DFT results

At the r2SCAN with HSE06 band edges + a polaron self-interaction correction level, O-site F (FO) in HfZrO$_{4}$ (space group P2$_{1}$) (ordered alloy, substitution at a 2a site surrounded by 2 zirconium, 1 hafnium and 1 oxygen atoms on average 2.21 Å away, grown to best favour this substitution, with fluorine and oxygen chemical potentials of -4.97 and -5.42 eV referenced to the pure elements) (remark: not checked against measurements) shows a formation energy in the 0 charge state with the Fermi level at the valence band maximum of 0.73 eV. At the r2SCAN with HSE06 band edges level, C-site Sn (SnC) in 4H-SiC (2b site, 4-fold coordinated by Si, average neighbour distance 1.88 Å, at the chemical potentials giving the lowest formation energy, μ_Sn = 0 eV and μ_C = -0.59 eV referenced to the elements) (remark: not converged with the cell's size; the defect may not keep this charge in a larger cell; an unsure finite-size correction; not checked against measurements) shows a formation energy in the +4 charge state with the Fermi level at the valence band maximum of 6.26 eV. At the r2SCAN+rVV10 with HSE06 band edges + a hydrogenic model with r2SCAN's band mass level, In-site Si (SiIn) in In$_{3}$AlAs$_{4}$ (space group P$\bar{4}$3m) (ordered alloy, under the most favorable growth conditions for the defect, Δμ_Si = -0.14 eV and Δμ_In = -0.64 eV relative to the elemental phases) (remark: not checked against measurements) shows a formation energy in the 0 charge state with the Fermi level at the valence band maximum of 0.70 eV. At the r2SCAN with HSE06 band edges level, Mo at an interstitial site ($\mathrm{Mo_{i}}$) in zinc-blende ZnSe (under the most favourable growth conditions for the dopant, Δμ_Mo = 0 eV relative to the elemental phase) (remark: a lower state may be missing; not checked against measurements) shows a formation energy in the +2 charge state with the Fermi level at the valence band maximum of 1.47 eV, a formation energy in the +1 charge state with the Fermi level at the valence band maximum of 2.78 eV, a formation energy in the 0 charge state with the Fermi level at the valence band maximum of 4.84 eV and a defect formation energy E^f for a mid-gap Fermi level of 3.89 eV. At the r2SCAN+rVV10 with HSE06 band edges level, Mo-site In (InMo) in molybdenite (MoS$_{2}$) (space group P6$_{3}$/mmc) (dopant-favourable growth limit, (Δμ_In, Δμ_Mo) = (-1.93, -2.97) eV with respect to the elements) (remark: a lower state may be missing; not checked against measurements) shows a formation energy in the 0 charge state with the Fermi level at the valence band maximum of 4.07 eV, a formation energy in the -1 charge state with the Fermi level at the valence band maximum of 4.58 eV and a defect formation energy E^f for a mid-gap Fermi level of 3.84 eV. According to r2SCAN with HSE06 band edges, Sb on Sn's site in rutile SnO2 (space group P42/mnm) (in the growth that favours it most, with chemical potentials relative to the elements of -0.57 eV for Sb and -1.69 eV for Sn) (remark: not checked against measurements) has a formation energy in the +1 charge state with the Fermi level at the valence band maximum of -2.78 eV and a defect formation energy E^f for a mid-gap Fermi level of -1.36 eV. At the r2SCAN with HSE06 band edges level, Si-site Au (AuSi) in zinc-blende GeSi (dopant-favourable growth limit, (Δμ_Au, Δμ_Si) = (-0.02, 0) eV with respect to the elements) (remark: not checked against measurements) shows a formation energy in the 0 charge state with the Fermi level at the valence band maximum of 1.63 eV, a formation energy in the -1 charge state with the Fermi level at the valence band maximum of 2.30 eV, a formation energy in the -3 charge state with the Fermi level at the valence band maximum of 5.37 eV and a defect formation energy E^f for a mid-gap Fermi level of 1.63 eV. According to r2SCAN with HSE06 band edges, Al-site Ru (RuAl) in wurtzite AlN (dopant-favourable growth limit, (Δμ_Ru, Δμ_Al) = (0, -2.23) eV with respect to the elements) (remark: not checked against measurements) has a formation energy in the +2 charge state with the Fermi level at the valence band maximum of 0.58 eV, a formation energy in the +1 charge state with the Fermi level at the valence band maximum of 1.66 eV, a formation energy in the 0 charge state with the Fermi level at the valence band maximum of 4.60 eV, a formation energy in the -1 charge state with the Fermi level at the valence band maximum of 8.26 eV, a formation energy in the -2 charge state with the Fermi level at the valence band maximum of 12.66 eV and a defect formation energy E^f for a mid-gap Fermi level of 4.46 eV. According to r2SCAN with HSE06 band edges, Ru on Al's site in alpha-AlF3 (space group R-3c) (with chemical potentials relative to the elements of 0 eV for Ru and 0 eV for Al) (remark: an unsure finite-size correction; not checked against measurements) has a formation energy in the +2 charge state with the Fermi level at the valence band maximum of 2.92 eV and a formation energy in the -2 charge state with the Fermi level at the valence band maximum of 26.79 eV. At the r2SCAN with HSE06 band edges level, substitutional O (OC) in cubic diamond (C) (dopant-favourable growth limit, (Δμ_O, Δμ_C) = (-2.1, 0.12) eV with respect to the elements) (remark: a lower state may be missing; not checked against measurements) shows a formation energy in the 0 charge state with the Fermi level at the valence band maximum of 7.23 eV and a defect formation energy E^f for a mid-gap Fermi level of 7.23 eV. According to r2SCAN+rVV10 with HSE06 band edges + a hydrogenic model with r2SCAN's band mass, In-site Zr (ZrIn) in zinc-blende InAs (space group F$\bar{4}$3m) (dopant-favourable growth limit, (Δμ_Zr, Δμ_In) = (-2.44, -0.45) eV with respect to the elements) (remark: not checked against measurements) has a formation energy in the 0 charge state with the Fermi level at the valence band maximum of 1.59 eV. At the r2SCAN with HSE06 band edges level, Ta at an interstitial site ($\mathrm{Ta_{i}}$) in α-Si$_{3}$N$_{4}$ (under the most favourable growth conditions for the dopant, Δμ_Ta = -0.8 eV relative to the elemental phase) (remark: a lower state may be missing; an unsure finite-size correction; not checked against measurements) shows a formation energy in the +4 charge state with the Fermi level at the valence band maximum of -1.64 eV, a formation energy in the +3 charge state with the Fermi level at the valence band maximum of -1.61 eV, a formation energy in the -4 charge state with the Fermi level at the valence band maximum of 30.36 eV and a formation energy in the -5 charge state with the Fermi level at the valence band maximum of 35.94 eV. According to HSE06, W at an interstitial site ($\mathrm{W_{i}}$) in ferroelectric orthorhombic HfO$_{2}$ (atoms exchanged with reservoirs of the pure elements) (remark: a lower state may be missing; an unsure finite-size correction; a hybrid suits this metal reservoir poorly; not checked against measurements) has a formation energy in the +6 charge state with the Fermi level at the valence band maximum of -8.77 eV. According to r2SCAN+rVV10 with HSE06 band edges, B at an interstitial site ($\mathrm{B_{i}}$) in 2H-WSe$_{2}$ (space group P6$_{3}$/mmc) (under the most favourable growth conditions for the dopant, Δμ_B = -0.1 eV relative to the elemental phase) (remark: a lower state may be missing; not checked against measurements) has a formation energy in the +3 charge state with the Fermi level at the valence band maximum of 3.33 eV, a formation energy in the +2 charge state with the Fermi level at the valence band maximum of 3.31 eV, a formation energy in the +1 charge state with the Fermi level at the valence band maximum of 2.55 eV, a formation energy in the 0 charge state with the Fermi level at the valence band maximum of 3.14 eV, a formation energy in the -1 charge state with the Fermi level at the valence band maximum of 3.96 eV and a defect formation energy E^f for a mid-gap Fermi level of 3.14 eV. At the r2SCAN with HSE06 band edges level, Mo on Cu's site in Cu2O (space group Pn-3m) (in the growth that favours it most, with chemical potentials relative to the elements of -3.67 eV for Mo and 0 eV for Cu) (remark: not checked against measurements) shows a formation energy in the +2 charge state with the Fermi level at the valence band maximum of 4.19 eV, a formation energy in the +1 charge state with the Fermi level at the valence band maximum of 4.43 eV, a formation energy in the 0 charge state with the Fermi level at the valence band maximum of 5.46 eV, a formation energy in the -1 charge state with the Fermi level at the valence band maximum of 7.20 eV and a defect formation energy E^f for a mid-gap Fermi level of 5.45 eV. At the r2SCAN with HSE06 band edges level, Al at an interstitial site ($\mathrm{Al_{i}}$) in hexagonal GaN (under the most favourable growth conditions for the dopant, Δμ_Al = -1.96 eV relative to the elemental phase) (remark: a lower state may be missing; an unsure finite-size correction; not checked against measurements) shows a formation energy in the +3 charge state with the Fermi level at the valence band maximum of 0.61 eV and a defect formation energy E^f for a mid-gap Fermi level of 5.43 eV. At the r2SCAN+rVV10 with HSE06 band edges level, Si at an interstitial site ($\mathrm{Si_{i}}$) in α-SnO (under the most favourable growth conditions for the dopant, Δμ_Si = -3.29 eV relative to the elemental phase) (remark: an unsure finite-size correction; a lower state may be missing; not checked against measurements) shows a formation energy in the +1 charge state with the Fermi level at the valence band maximum of 4.67 eV and a defect formation energy E^f for a mid-gap Fermi level of 4.80 eV. According to r2SCAN+rVV10 with HSE06 band edges, Ge-site La (LaGe) in alpha-GeTe (dopant-favourable growth limit, (Δμ_La, Δμ_Ge) = (-4.73, 0) eV with respect to the elements) (remark: not checked against measurements) has a formation energy in the +1 charge state with the Fermi level at the valence band maximum of 1.29 eV and a defect formation energy E^f for a mid-gap Fermi level of 1.65 eV. At the r2SCAN+rVV10 with HSE06 band edges level, W-site Sr (SrW) in tungstenite (WS$_{2}$) (space group P6$_{3}$/mmc) (dopant-favourable growth limit, (Δμ_Sr, Δμ_W) = (-4.94, -2.74) eV with respect to the elements) (remark: not converged with the cell's size; not checked against measurements) shows a formation energy in the 0 charge state with the Fermi level at the valence band maximum of 6.32 eV. According to r2SCAN with HSE06 band edges + a polaron self-interaction correction, Si-site Mg (MgSi) in Si$_{2}$CN$_{4}$ (space group Aea2) (μ_Mg = -3.01 eV and μ_Si = -2.98 eV, referenced to the elements) (remark: the host itself is unstable; the chemical potentials are unsure; not converged with the cell's size; not checked against measurements) has a formation energy in the -1 charge state with the Fermi level at the valence band maximum of 5.42 eV. At the r2SCAN with HSE06 band edges level, interstitial Ru in zinc-blende GaP (space group F-43m) (in the growth that favours it most, with chemical potentials relative to the elements of -0.64 eV for Ru) (remark: a lower state may be missing; not checked against measurements) shows a formation energy in the +2 charge state with the Fermi level at the valence band maximum of 2.24 eV, a formation energy in the +1 charge state with the Fermi level at the valence band maximum of 2.77 eV, a formation energy in the 0 charge state with the Fermi level at the valence band maximum of 3.71 eV, a formation energy in the -1 charge state with the Fermi level at the valence band maximum of 5.56 eV, a formation energy in the -2 charge state with the Fermi level at the valence band maximum of 7.36 eV and a defect formation energy E^f for a mid-gap Fermi level of 3.71 eV. At the HSE06 level, Mo on Zr's site in Pb2ZrTiO6 (space group R3m) (with the pure elements as reservoirs) (remark: a hybrid suits this metal reservoir poorly; not checked against measurements) shows a formation energy in the -3 charge state with the Fermi level at the valence band maximum of 14.23 eV. According to r2SCAN+rVV10 with HSE06 band edges + a polaron self-interaction correction, As on S's site in wurtzite CdS (space group P63mc) (in the growth that favours it most, with chemical potentials relative to the elements of -0.1 eV for As and -1.38 eV for S) (remark: not checked against measurements) has a formation energy in the 0 charge state with the Fermi level at the valence band maximum of 1.27 eV. According to HSE06, As at an interstitial site ($\mathrm{As_{i}}$) in bixbyite Dy$_{2}$O$_{3}$ (atoms exchanged with reservoirs of the pure elements) (remark: a lower state may be missing; an unsure finite-size correction; the guest's 4f shell is frozen; not checked against measurements) has a formation energy in the +5 charge state with the Fermi level at the valence band maximum of -5.66 eV.